First-principles data

rev-vdW-DF2 gives CS14 in R-3m a harmonic average of the effective mass of holes over crystal directions of 2.804 m0.
r2SCAN gives V2CaBaO7 in C2 (remark: doubtful) a harmonic average of the effective mass of holes over crystal directions of 4.063 m0.
r2SCAN gives Sc2GeO4 in R-3m (at 1.5 GPa) a harmonic average of the effective mass of holes over crystal directions of 2.303 m0.
r2SCAN gives SnPb4Se2Te3 in R3m a harmonic average of the effective mass of holes over crystal directions of 0.158 m0.
TASK predicts that NaCaSbCl6 in P312 (remark: doubtful) has a harmonic average of the effective mass of holes over crystal directions of 2.207 m0.
PBEsol gives TiPbO3 in Amm2 a harmonic average of the effective mass of holes over crystal directions of 0.455 m0.
WC gives In3Sc4N7 in I4/mmm (at 12 GPa) (remark: doubtful: the gap is so narrow that the bands may be inverted) a harmonic average of the effective mass of holes over crystal directions of 0.462 m0.
PBEsol gives CdAlPTe in R3m a harmonic average of the effective mass of holes over crystal directions of 0.209 m0, an isotropic shear modulus μ (Hill approximation) of 25.11 GPa, an E_Hill of 65.92 GPa, a single-crystal elastic constant C11 of 93.72 GPa and a single-crystal elastic constant C12 of 37.09 GPa.